Simulation summary

| Formula | Space group | Method | Remark | E_mix (ref. CdSn2ZnO4 and CdGe2ZnO4, both Pm) [meV/atom] |
|---|---|---|---|---|
| CdSnGeZnO4 | Pm | r2SCAN | doubtful: the cell and its end members may not have kept one structure | 35.26 |